Simulation summary

Crystal, Functional, Remark, "Shortest O–W bond length, charge state 0 [Å]", Bader net charge on oxygen in charge state 0 [e], net spin magnetic moment (q = -1) [μB], "Shortest Zr–O bond length, charge state -1 [Å]", Bader net charge on zirconium in charge state -1 [e], "Shortest O–W bond length, charge state -1 [Å]"
Zr on W's site beside O on Se's site in free-standing monolayer 2H-WSe2, DFT-HSE06, "such sites, shapes and spins missed their lab check", 2.03, -1.21, 1, 2.09, 1.90, 2.04